First-principles data

Crystal  Case  Method  Remark  Result
NH2/Ir(211) with 1.6 EtCp nm⁻² preadsorbed  1.82 nm² of surface per periodic cell  RPBE//rev-vdW-DF2  the same calculation in rev-vdW-DF2 missed its lab check on clean surfaces  formation energy (against NH3(g) and H2(g)) -0.61 eV
CHCHCCC on Co/Si-terminated CoSi2(110)  -  optB88-vdW//rev-vdW-DF2  the same calculation in rev-vdW-DF2 missed its lab check  formation energy (against CH4(g) and H2(g)) 6.26 eV
an N vacancy near the interface of Si3N4 on Si(001)  0.5 Å into the Si from interface 2, at a site bonded to 3 Si, Fermi level at the VBM of Si, against N2 molecules  HSE06  one site in one model; the carrier is trapped on other atoms nearby; its rebonding leaves an atom further out short of a bond; not checked against measurements  formation energy (charge 0) 3.44 eV
interstitial H near SiO2-covered polar faces of Al0.25Ga0.75N  2.4 Å into the amorphous SiO2 from interface 1, the metal face, (0001), of Al0.25Ga0.75N against SiO2, bonded to 1 O at charge +1, bonded to 1 Al + 1 Si at charge -1, Fermi level at the VBM of Al0.25Ga0.75N, against H2 molecules  r2SCAN  one site in one model; the H stays a proton, with its electrons on the stack's own atoms; not checked against measurements  formation energy (charge 0) 1.26 eV
nitrogen interstitial close to the amorphous HfO2/amorphous InGaZn4O7 interface  0.6 Å into the amorphous HfO2 from interface 2, bonded to 3 O at charge +5, bonded to 1 Hf + 1 In + 1 O + 1 Zn at charge -1, Fermi level at the VBM of amorphous InGaZn4O7, against N2 molecules  r2SCAN  one site in one model; its depth differs with its charge; not checked against measurements  formation energy (charge +2) 0.57 eV
a Ge vacancy near the interface of SiO2 on Si0.5Ge0.5(001) strained to Si  4.9 Å into the Si0.5Ge0.5 from interface 2, at a site bonded to 2 Ge + 2 Si, Fermi level at the VBM of Si0.5Ge0.5, against Ge  HISS  one site in one model; a nearby site is lower; a lower state of another sort isn't counted; the defect moves or rebonds away from this site; not checked against measurements  formation energy (charge -2) 4.89 eV
F_O defect in melt-quenched amorphous InGaZnO4 (quench rate: 270 K/ps)  averaged across sites, EF at the CBM, relative to half the F2 and half the O2 energies  HSE06 (relaxed in HSE06)  a learned potential made the glass; not checked against measurements  formation energy (charge +1) -0.78 eV
an O vacancy near the interface of SiO2 on relaxed Si0.25Ge0.75(001)  2.9 Å into the amorphous SiO2 from interface 2, at a site bonded to 2 Si, Fermi level at the VBM of Si0.25Ge0.75, against O2 molecules  HSE06  one site in one model; not checked against measurements  formation energy (charge +2) 8.34 eV; formation energy (charge +1) 8.07 eV; formation energy (charge 0) 4.98 eV
CCCC(CF3)O adsorbed on Al/Cu-terminated θ-CuAl2(101)  -  optB88-vdW//rev-vdW-DF2  the same calculation in rev-vdW-DF2 missed its lab check; the surface itself rearranges  formation energy (against CH4(g), H2O(g), HF(g) and H2(g)) 8.55 eV
Al(iPr-amd) adsorbed on Al-terminated NiAl(100)  iPr-amd: N,N'-diisopropylacetamidinate  r2SCAN+rVV10//rev-vdW-DF2  the same calculation in rev-vdW-DF2 missed its lab check  formation energy (against Al(s), CH4(g), NH3(g) and H2(g)) 4.90 eV
interstitial Si near the interface of SiO2 on Si(001) (model 3)  1.0 Å into the amorphous SiO2 from interface 1, bonded to 3 O at charge +2, bonded to 1 H + 3 Si at charge 0, Fermi level at the VBM of Si, against Si  r2SCAN  one site in one model; includes a wider rearrangement of the stack; the defect moves or rebonds away from this site; not checked against measurements  formation energy (charge 0) 1.14 eV
H-occupied O vacancy in amorphous Ga-Zn oxide with Ga:Zn = 5:1  mean over 17 sites with 3 Ga around the site, Fermi level at the conduction band minimum, against ½O2 and ½H2  HSE06  a learned potential made the glass; not checked against measurements; at some sites another trap is over 1 eV lower  formation energy (charge -1) 4.27 eV
OH adsorbed on Mo(110) precovered with 12.5 CO per nm²  1.12 nm² cell  optB88-vdW//rev-vdW-DF2  the same calculation in rev-vdW-DF2 missed its lab check on clean surfaces  formation energy (against H2O(g) and H2(g)) -0.85 eV; change in adsorption energy from the clean surface (positive if weaker) 0.61 eV
O-site vacancy in 5:1 In:Si amorphous oxide (cation atomic ratio)  mean over sites, Fermi level at the conduction band minimum, against ½O2  HSE06  a learned potential made the glass; not checked against measurements; some of its traps are shallow in r2SCAN, and may ionise in a larger cell  formation energy (charge 0) 3.76 eV
interstitial H near the interface of HfSiO4 on Si(001)  0.1 Å into the Si from interface 1, the upper (001) face of Si against HfSiO4, bonded to 1 O at charge +1, bonded to 1 Si at charge -1, Fermi level at the VBM of Si, against H2 molecules  r2SCAN  one site in one model; includes a wider rearrangement of the stack; not converged with the cell's size; not checked against measurements  formation energy (charge +1) -0.20 eV
V_Si near the SiO2/4H-SiC(11-20) interface  5.3 Å into the 4H-SiC from interface 1, at a site bonded to 4 C, Fermi level at the VBM of 4H-SiC, against Si  r2SCAN  one site in one model; not checked against measurements  formation energy (charge -1) 8.49 eV; formation energy (charge -2) 10.49 eV; formation energy (charge -3) 12.89 eV; formation energy (charge -4) 15.80 eV
Al(CH3)3I adsorbed on Al/Cu-terminated η2-CuAl(001) (axes b < c < a)  -  rev-vdW-DF2  this method missed its lab check  formation energy (against Al(s), CH4(g), HI(g) and H2(g)) -0.71 eV
cyclo-CCH2CHCHCCHCHCH adsorbed on Rh(100)  -  r2SCAN+rVV10//rev-vdW-DF2  the same calculation in rev-vdW-DF2 missed its lab check  formation energy (against CH4(g) and H2(g)) 7.68 eV
NH2NH adsorbed on Ru(0001) precovered with 1,5-cyclooctadiene at 1.3 molecules per nm²  1.59 nm² cell, cod: 1,5-cyclooctadiene  RPBE//rev-vdW-DF2  the same calculation in rev-vdW-DF2 missed its lab check on clean surfaces  formation energy (against NH3(g) and H2(g)) 1.46 eV
O_i near the a-SiO2/1L-MoS2 interface  0.1 Å into the monolayer MoS2 from interface 1, bonded to 1 S at charge 0, bonded to 1 S at charge -2, Fermi level at the VBM of monolayer MoS2, against O2 molecules  HSE06+D3(BJ)  one site in one model; a charge may be bound only by the small cell; not checked against measurements  formation energy (charge -1) 1.46 eV
CH3CHCH2N(CH3)CH3 on Al-terminated Ni2Al3(10-11)  -  rev-vdW-DF2  this method missed its lab check  formation energy (against CH4(g), NH3(g) and H2(g)) 2.46 eV
SiCl3 on Mo3Si(110) with Si termination and an C precoverage of 8.9 per nm²  1.35 nm² of surface per periodic cell  RPBE//rev-vdW-DF2  the same calculation in rev-vdW-DF2 missed its lab check on clean surfaces; the surface itself rearranges; an adsorbed state may be short-lived; may include a further rebuilding of the surface  formation energy (against HCl(g), SiH4(g) and H2(g)) -2.40 eV; change in adsorption energy from the clean surface (positive if weaker) 0.16 eV
H_i in the interfacial region of HfO2 on Si(001)  0.6 Å into the amorphous HfO2 from interface 2, the lower (001) face of Si against HfO2, bonded to 1 O at charge +1, bonded to 1 Si at charge -1, Fermi level at the VBM of Si, against H2 molecules  HISS  one site in one model; not checked against measurements  formation energy (charge +1) -0.70 eV; formation energy (charge 0) 1.25 eV; formation energy (charge -1) 1.31 eV
near-interface V_Ga at Al2SiO5/GaN(0001)  GaN/Al2SiO5, Ga-polar (0001) GaN at interface 1, 6.1 Å into GaN, 4×N coordination, EF at VBM of GaN, against α-Ga  r2SCAN  one site in one model; a broken-symmetry spin state; not checked against measurements  formation energy (charge +1) 7.40 eV